PBE0-D3(BJ) predicts that gaseous VF3 has a smallest V-F interatomic distance, central atom to ligand of 1.733 Å, a max. V-F bond length (central atom to ligand) of 1.749 Å, a partial charge on the central V from IAO population analysis of 1.57 e and a Bader charge of the central V atom of 1.98 e.